Calculated properties

* Rb2Cu2TiS4 (P42/mcm), V substituting for Ti, 1 in 4: r²SCAN net spin magnetic moment per cell 1 Bohr magnetons, highest spin magnetic moment among all atomic sites 0.957 Bohr magnetons
* triclinic Ta2Nb4As3P3 (P1), substitutional Hf impurity at the Nb site (Hf(Nb)) (site 3 of 4), sublattice concentration 1/16: r2SCAN+SOC density of states N(E) averaged over approximately EF ± 0.4 eV 0.285 states/eV per atom
* cubic YAuAgIn intermetallic (F-43m), (1 1 0) facet, d_slab = 9.7 Å: LDA density of states N(E) averaged over approximately EF ± 0.2 eV 0.582 states/eV per atom
* orthorhombic rubidium thallium gold iodide RbTlAu2I4 (I222), (0 1 0) facet, d_slab = 12.8 Å: HSE calculated Eg (direct) 3.564 eV
* stannite Cu2CdSiTe4 (I-42m), substitutional Co impurity at the Cd site (Co(Cd)), sublattice concentration 1/4: r²SCAN substitution energy E_sub 1.17 eV
* ZnO2 (Pa-3), (001) surface, 7.3 Å film: HSE12 (remark: doubtful: it includes the strain energy of another functional's geometry) surface energy per unit area 0.68 J/m2
* tetragonal W2Ru5Ir intermetallic (I4/mmm), neutral Ru-on-W antisite (Ru(W)), 32-site supercell: HSE density of states N(E) averaged over approximately EF ± 0.4 eV 0.644 states/eV per atom
* monoclinic WMo2Ge3Si3 (Cm), neutral missing Mo atom (v(Mo)) (next to 6 Ge and 4 Si), 27-site supercell: MS1 density of states N(E) averaged over approximately EF ± 0.4 eV 0.170 states/eV per atom
* tetragonal Hf4PdGa intermetallic (P4/mcc), substitutional Ag impurity at the Pd site (Ag(Pd)), sublattice concentration 1/4: GGA-PBEsol substitution energy E_sub 1.61 eV
* BaMgO2 (P3121): GGA-PBEsol VRH shear modulus G 40.16 GPa, Hill-averaged Young's modulus 104.2 GPa, C11 141.4 GPa, C12 65.64 GPa, C13 55.41 GPa, C33 135.6 GPa
* orthorhombic Ag2GeSTe2 (Cmc2_1), (1 0 0) facet, d_slab = 6.5 Å: LDA valence band maximum below the vacuum level 5.28 eV
* tetragonal CaLa2CSn (P4/mmm), neutral missing Sn atom (v(Sn)), 30-site supercell, all Δμ = 0 relative to the elemental phases: GGA-PBEsol ΔEf 3.52 eV